Calculated properties

formula, case, functional, remark, "energy barrier to polarisation reversal, ΔE_b [meV per formula unit]", "energy of the switched state relative to the initial state, with the dopant sites unchanged [meV per formula unit]"
Mg-doped wurtzite ZnO with Mg on 50% of cation sites, "(0001) film at -3% biaxial strain, one quasi-random Zn24Mg24O48 cell, uniform polarization reversal through the layered hexagonal structure", DFT-PBEsol, not checked against measurements, 342.1, -0.1